## alpha-quartz SiO2, B_i defect, charge +3, C2 symmetry, local vibrational mode: the 3rd highest of 4, in a phonon gap
r2SCAN results
remark: its lab check passed, but had no case like this
isotopic shift Δν in the harmonic approximation (¹⁰B relative to ¹¹B at the B atom of the defect): 9.7 cm-1

## beta-Si3N4, B_Si–C_Si center, charge +1, Cs symmetry, local vibrational mode: the 2nd highest of 4 found about its light atoms
r2SCAN results
remark: further local modes may be missing
Δω_harm (¹²C→¹³C at defect C): -28.6 cm-1

## 4H-SiC in P63mc, Al on Si's site next to B on Si's site, 4H polytype, charge 0, Cs symmetry, local vibrational mode: the highest of 3, mostly of atoms other than the defect's B, in a phonon gap
r2SCAN results
remark: its lab check passed, but had no case like this; the structure may be metastable in r2SCAN
isotopic shift Δν in the harmonic approximation (¹⁰B relative to ¹¹B at the B atom of the defect): 3.1 cm-1
change in harmonic vibrational frequency when carbon-13 replaces one carbon-12 atom 1.66 Å from the defect's boron: -8.1 cm-1

## diamond cubic Si in Fd-3m, Al on Si's site next to interstitial O, charge -1, C1 but nearly Cs symmetry, local vibrational mode: the highest of 2, an asymmetric Si-O-Al stretch
r2SCAN results
harmonic wavenumber shift Δν on substituting ¹⁸O for ¹⁶O at the defect's oxygen site: -50.4 cm-1
change in harmonic wavenumber when one silicon-28 atom 1.59 Å from the defect's oxygen is replaced by silicon-30: -6.1 cm-1

## wurtzite GaN in P63mc, F_i defect, charge +1, C1 symmetry, local vibrational mode: the highest of 2, mainly a stretch of N-F
r2SCAN results
remark: may lie within the host's longitudinal optical band
isotopic shift in harmonic frequency on replacing ¹⁴N with ¹⁵N at a site 1.52 Å from the defect's F: -7.9 cm-1

## c-In2O3, N_O defect, charge -1, C1 symmetry, local vibrational mode: the only one, mainly a stretch of In-N
r2SCAN results
remark: its lab check passed, but had no case like this
harmonic ¹⁴N → ¹⁵N isotope shift for the defect N atom: -19.8 cm-1

## alpha-Al2O3, C_O–Hf_Al center, charge -1, C1 symmetry, local vibrational mode: the 2nd highest of 2
r2SCAN results
remark: its lab check passed, but had no case like this
Δω_harm (¹²C→¹³C at defect C): -23.1 cm-1

## β-Ga2O3 in C2/m, Be_Ga–S_O center, charge +3, at a 6-fold site of Ga and a 4-fold site of O, C1 but nearly Cs symmetry, local vibrational mode: the 3rd highest of 3
r2SCAN results
remark: its lab check passed, but had no case like this; the structure may be metastable in r2SCAN; may lie within the host's longitudinal optical band
Δω_harm (³²S → ³⁴S, defect S atom): -0.8 cm-1
¹⁶O → ¹⁸O isotope shift of the harmonic frequency for an O atom 1.58 Å from the defect Be atom: -12.8 cm-1

## zinc blende SiGe in F-43m, H_i–O_i center, an ordered alloy, charge -1, Cs symmetry, local vibrational mode: the 8th highest of 8, mostly of atoms other than the defect's H and O, in a phonon gap
r2SCAN results
remark: its lab check passed, but had no case like this
harmonic wavenumber shift Δν on substituting ¹⁸O for ¹⁶O at the defect's oxygen site: -0.8 cm-1

## diamond-cubic Ge in Fd-3m, N on Ge's site next to interstitial H, at the measured lattice, charge 0, C3v symmetry, local vibrational mode: the 4th highest of 4, 2-fold degenerate
r2SCAN results
Δω_harm (H→D at the defect): -5.5 cm-1
harmonic H/D frequency ratio with the defect's H replaced by D: 1.014
harmonic ¹⁴N → ¹⁵N isotope shift for the defect N atom: -11.5 cm-1

## cubic Sc2O3 in Ia-3, Mg_Sc–N_O center, charge +2, C1 symmetry, local vibrational mode: the only one, mainly a stretch of O-N
r2SCAN results
remark: its lab check passed, but had no case like this
harmonic ¹⁴N → ¹⁵N isotope shift for the defect N atom: -25.5 cm-1
¹⁶O → ¹⁸O isotope shift of the harmonic frequency for an O atom 1.27 Å from the defect N atom: -36.1 cm-1

## monoclinic HfO2, N_i–N_i center, charge +4, Ci symmetry, local vibrational mode: the 4th highest of 5, shared by the defect's N and N
r2SCAN results
remark: its lab check passed, but had no case like this
¹⁴N → ¹⁵N isotope shift of the harmonic frequency with both defect N atoms substituted: -15.7 cm-1

## HfZrO4 in Pc, Al on Zr's site next to interstitial H, polar orthorhombic phase, Hf and Zr in alternate (001) planes, charge -2, C1 symmetry, local vibrational mode: the 3rd highest of 3
r2SCAN results
Δω_harm (H→D at the defect): -289.7 cm-1
harmonic H/D frequency ratio with the defect's H replaced by D: 1.355
¹⁶O → ¹⁸O isotope shift of the harmonic frequency for an O atom 2.28 Å from the defect H atom: -2.0 cm-1

## zinc-blende GaAs in F-43m, Si on Ga's site next to interstitial H, charge 0, C3v symmetry, local vibrational mode: the highest of 3, mainly a stretch of Si-H
r2SCAN results
Δω_harm (H→D at the defect): -539.6 cm-1
harmonic H/D frequency ratio with the defect's H replaced by D: 1.394
²⁸Si→³⁰Si isotope shift of the harmonic frequency for the defect's Si atom: -1.8 cm-1

## cubic BAs, H_i–H_i center, charge 0, C3v symmetry, local vibrational mode: the 6th highest of 6, mostly of atoms other than the defect's H and H, in a phonon gap
r2SCAN results
remark: its lab check passed, but had no case like this; the cell may be too small
deuterium isotope shift of the vibrational frequency in the harmonic approximation (both defect H atoms replaced by D): -14.2 cm-1
H/D wavenumber ratio in the harmonic approximation on deuteration of both of the defect's hydrogen atoms: 1.032
harmonic isotope shift for ¹¹B → ¹⁰B at a B atom 1.18 Å from the defect's H: 19.0 cm-1

## InGaZnO4 in P2/m, Mg_Zn–Si_Ga center, Ga and Zn ordered in rows, charge +1, C1 symmetry, local vibrational mode: the 2nd highest of 4
r2SCAN results
remark: its lab check passed, but had no case like this
²⁸Si→³⁰Si isotope shift of the harmonic frequency for the defect's Si atom: -12.4 cm-1

## zinc blende InP in F-43m, Si_In–V_In center, charge -2, Cs symmetry, local vibrational mode: the 5th highest of 6 found about its light atoms, in a phonon gap
r2SCAN results
remark: its lab check passed, but had no case like this; further local modes may be missing
²⁸Si→³⁰Si isotope shift of the harmonic frequency for the defect's Si atom: -2.0 cm-1